DFT results

compound & symmetry & theory & average nearest-neighbor distance for niobium atoms [Å] \\
\hline
Nb2O5 & P21/m & HSE06+D3 & 1.735 \\